When BaAu2InS4 in I222 is calculated with r²SCAN+rVV10, the average QTAIM charge of Ba is 1.52 e, the average QTAIM charge of Au is 0.20 e, the average QTAIM charge of In is 1.33 e and the average QTAIM charge of S is -0.81 e.

We ran DFT (r2SCAN) on Mg$_{2}$VNi$_{3}$Bi$_{3}$ in Cc and found that its number of electrons in occupied 6p states per Bi atom is 4.1 and its DOS-weighted average of E − E$_{VBM}$ over occupied Bi 6p states is -3.52 eV.

We ran r²SCAN+rVV10 on the 119Sn Mössbauer resonance in SnGe$_{2}$Se$_{3}$ in P2$_{1}$/m and found that its Sn isomer shift δ (vs. CaSnO$_{3}$ or SnO$_{2}$) is 3.33 mm/s, its Sn quadrupole splitting is 0.99 mm/s, its principal EFG component V$_{zz}$ at the Sn site is -11.2 ×10²¹ V/m² and its tin electric field gradient (EFG) asymmetry parameter is 0.62.

When Cd$_{2}$UO$_{5}$ in C2/c is calculated with DFT (r2SCAN), the average QTAIM charge of Cd is 1.36 e, the average QTAIM charge of U is 2.99 e and the average QTAIM charge of O is -1.14 e.